Calculated properties

formula & symmetry & system & functional & formation energy [eV/atom] \\
\hline
Bi2 Lu1 O8 Y1 & C2, monoclinic & 1 + 1 superlattice & r2SCAN & -2.19 \\